According to DFT-r2SCAN, YAgGa2 (Cmcm) has an imaginary part of the dielectric constant due to interband transitions at 0.5 eV of 27, an imaginary part of the dielectric constant due to interband transitions at 0.75 eV of 42, an imaginary part of the dielectric constant due to interband transitions at 1 eV of 26, an imaginary part of the dielectric constant due to interband transitions at 1.25 eV of 23, an imaginary part of the dielectric constant due to interband transitions at 1.5 eV of 28 and an imaginary part of the dielectric constant due to interband transitions at 2 eV of 21. At the DFT-r2SCAN level, hexagonal CaLi2 shows an imaginary part of the dielectric constant due to interband transitions at 0.5 eV of 33, an imaginary part of the dielectric constant due to interband transitions at 0.75 eV of 9.9, an imaginary part of the dielectric constant due to interband transitions at 1 eV of 4.8, an imaginary part of the dielectric constant due to interband transitions at 1.25 eV of 3.1, an imaginary part of the dielectric constant due to interband transitions at 1.5 eV of 2.2 and an imaginary part of the dielectric constant due to interband transitions at 2 eV of 1.2. According to DFT-r2SCAN, Al16Pt7Zr6 (Fm-3m) has an imaginary part of the dielectric constant due to interband transitions at 3 eV of 16 and an imaginary part of the dielectric constant due to interband transitions at 5 eV of 10. According to DFT-r2SCAN, Al6CaNi (P4/mmm) has an imaginary part of the dielectric constant due to interband transitions at 3 eV of 21 and an imaginary part of the dielectric constant due to interband transitions at 5 eV of 5.3. According to DFT-r2SCAN, Al5Sc (Cmmm) has an imaginary part of the dielectric constant due to interband transitions at 0.5 eV of 82, an imaginary part of the dielectric constant due to interband transitions at 0.75 eV of 63, an imaginary part of the dielectric constant due to interband transitions at 1 eV of 52, an imaginary part of the dielectric constant due to interband transitions at 1.25 eV of 47, an imaginary part of the dielectric constant due to interband transitions at 1.5 eV of 52 and an imaginary part of the dielectric constant due to interband transitions at 2 eV of 40. At the DFT-r2SCAN level, BaGaSiZn2 (I4mm) shows an imaginary part of the dielectric constant due to interband transitions at 0.5 eV of 43, an imaginary part of the dielectric constant due to interband transitions at 0.75 eV of 23, an imaginary part of the dielectric constant due to interband transitions at 1 eV of 14, an imaginary part of the dielectric constant due to interband transitions at 1.25 eV of 14, an imaginary part of the dielectric constant due to interband transitions at 1.5 eV of 16 and an imaginary part of the dielectric constant due to interband transitions at 2 eV of 17. At the DFT-r2SCAN level, NiAsS (P213) shows an imaginary part of the dielectric constant due to interband transitions at 3 eV of 23 and an imaginary part of the dielectric constant due to interband transitions at 5 eV of 7.3. At the DFT-r2SCAN level, GeIn3Sr2 (Pmm2) shows an imaginary part of the dielectric constant due to interband transitions at 3 eV of 13 and an imaginary part of the dielectric constant due to interband transitions at 5 eV of 4.7. According to DFT-r2SCAN, CTiV3 (Pnma) has an imaginary part of the dielectric constant due to interband transitions at 3 eV of 22 and an imaginary part of the dielectric constant due to interband transitions at 5 eV of 10. According to DFT-r2SCAN, Ta3Zn (P4/mmm) has an imaginary part of the dielectric constant due to interband transitions at 0.5 eV of 39, an imaginary part of the dielectric constant due to interband transitions at 0.75 eV of 30, an imaginary part of the dielectric constant due to interband transitions at 1 eV of 31, an imaginary part of the dielectric constant due to interband transitions at 1.25 eV of 33, an imaginary part of the dielectric constant due to interband transitions at 1.5 eV of 35 and an imaginary part of the dielectric constant due to interband transitions at 2 eV of 24. At the DFT-r2SCAN level, Ca3Pd4Bi2 (C2/m) shows an imaginary part of the dielectric constant due to interband transitions at 3 eV of 9.4 and an imaginary part of the dielectric constant due to interband transitions at 5 eV of 6.3. At the DFT-r2SCAN level, Au8CaIn2 (C2/m) shows an imaginary part of the dielectric constant due to interband transitions at 3 eV of 5.5 and an imaginary part of the dielectric constant due to interband transitions at 5 eV of 4.7.